First-principles data

crystal; space group; theory; remark; result
Na6TeO6; R-3; DFT (r2SCAN); -; r2SCAN Eg w/o SOC 2.61 eV
BaCu2MnBr8; C2/m, no. 12; r2SCAN+U+rVV10; -; heat of formation -1.08 eV/atom
FeCo4; I4/mmm, no. 139; DFT (r2SCAN); -; "volume-normalized absorption cross section of a small nanosphere in water (400–700 nm) 15 μm²/μm³; volume-normalized absorption cross section of a small nanosphere in water (700–1350 nm) 5.3 μm²/μm³"
Hf4MoS; C2/m, no. 12; DFT (r2SCAN); metallic, and in good metals electrons carry most of the heat; "B/G ratio 2.05; longitudinal wave velocity 4.32 km/s; shear sound velocity 2.35 km/s; vm 2.62 km/s; TD 288 K; minimum lattice thermal conductivity κ_min 0.68 W/m-K"
CsPaCl5; C2/c, no. 15; r2SCAN+rVV10 shifted to the HSE06 gap; -; "n at 589 nm along the indicatrix axis 11° from the crystallographic c axis 1.68; principal refractive index at 589 nm (37° from a) 1.73; refractive index for 589 nm light polarised parallel to the b-axis 1.75"
YScAgAu; P4mm, no. 99; DFT (r2SCAN); -; "width of the photon-energy range with hyperbolic dispersion 0.00 eV; mean interband ε″ (800–2500 nm) 30"
Ir4InB4; P42/n; DFT (r2SCAN); -; worst-axis resistivity scaling figure of merit ρ0 × λ 49.5 ×10⁻¹⁶ Ω m²
SrNiUSe3; Cmcm, no. 63; DFT (r2SCAN); -; spontaneous magnetization 0.16 T
NiPtO4; Cmmm, no. 65; r2SCAN+U; -; "average partial charge on nickel by Bader partitioning 1.48 e; average partial charge on platinum by Bader partitioning 1.96 e; average partial charge on oxygen by Bader partitioning -0.86 e"
BaGaThN3; P2_1/m, no. 11; hybrid DFT (HSE06); -; "calculated smallest direct band-gap energy Eg,dir 2.57 eV; calculated SOC-corrected band gap 2.06 eV; calculated Eg^dir (with SOC) 2.53 eV"
RaSrHfSnO6; F-43m, no. 216; DFT (r2SCAN); -; "energy above the convex hull 26 meV atom⁻¹; cohesive energy Ec 6.00 eV/atom; ρ_calc 8.24 g/cm³; ΔEf with SOC -3.003 eV/atom"
Ba2PdAu4Ga3; P-4m2, no. 115; DFT (r2SCAN); -; mean atomic volume 22.8 Å3/atom